At the HISS level, CaGa3Al in I4mm (in the BaGa3Al lattice) shows a calculated bandgap of 0.00 eV.